{"compound": "InSb3Se2Te4", "space_group": "R3m", "method": "vdW-DF-cx", "remark": "doubtful: it includes the strain energy of another functional's geometry", "formation energy from the elements [eV/atom]": -0.24}
{"compound": "KZn4Sb3", "space_group": "P4/mmm", "method": "MACE-MPA-0 (machine-learned potential)", "formation energy from the elements [eV/atom]": -0.15}
{"compound": "Sr2MnCdO2Se2", "space_group": "Cm", "method": "DFT-PBEsol", "formation energy from the elements [eV/atom]": -1.69}
{"compound": "PbCrF6", "space_group": "R-3m", "method": "DFT-r2SCAN", "formation energy from the elements [eV/atom]": -2.70}
{"compound": "Cd5HgS2Te4", "space_group": "P3m1", "method": "WC", "remark": "doubtful: it includes the strain energy of another functional's geometry", "formation energy from the elements [eV/atom]": -0.38}
{"compound": "Mg2PdO4", "space_group": "Cmmm", "method": "DFT (LDA)", "remark": "doubtful: it includes the strain energy of another functional's geometry", "formation energy from the elements [eV/atom]": -2.08}
{"compound": "K2NaI3", "space_group": "Immm", "method": "rev-vdW-DF2", "remark": "doubtful: it includes the strain energy of another functional's geometry", "formation energy from the elements [eV/atom]": -1.66}
{"compound": "NaMgSb", "space_group": "P4/nmm", "method": "DFT-PBEsol", "formation energy from the elements [eV/atom]": -0.51}
{"compound": "InGaP2O8", "space_group": "C2", "method": "r²SCAN+rVV10", "formation energy from the elements [eV/atom]": -2.25}
{"compound": "Mg2SnZn2Te5", "space_group": "Imm2", "method": "MACE-MPA-0 (machine-learned potential)", "formation energy from the elements [eV/atom]": -0.53}
{"compound": "Mg2WRh3", "space_group": "P4/mmm", "method": "DFT-PBEsol", "formation energy from the elements [eV/atom]": -0.32}
{"compound": "KScC2O6", "space_group": "R-3", "method": "vdW-DF2", "formation energy from the elements [eV/atom]": -2.36}